## a-SiO$_{2}$ with 4.1 surface OH sites per nm², etch step (*O)3SiF + HCl(g) + H2O(g) → (*O)2SiClF + *OH + H2O(g) (HCl breaking the Si-O back bond, with H2O as the proton's relay), at the Si that starts bonded to F at 1.58, O at 1.60, O at 1.61 and O at 1.63 Å, whose 1.63 Å bond breaks, 1.45 nm² cell
RPBE//r2SCAN+rVV10 results
remark: not checked against measurements; one patch of a glass that a learned potential made; one site of one small amorphous model; the reference surface relaxed to a lower form; the surface is metastable, as it has a lower form
co-adsorption energy of the two reactant molecules (negative if bound): -0.13 eV
energy of the separated products relative to the separated reactants: -0.64 eV
overall reaction energy at the best site identified (reactants and products both separated): -0.76 eV
ΔE (separated reactants → adsorbed products): -0.97 eV
E$_{des}$ of the gaseous product: 0.33 eV